Computed values

formula, symmetry, theory, remark, energy relative to the Pbcn structure [meV/atom]
fluorite TiO2, Fm-3m, vdW-DF-C09, -, 220.9
CSe2, P-3m1, LAK, doubtful: it includes the strain energy of another functional's geometry, 1039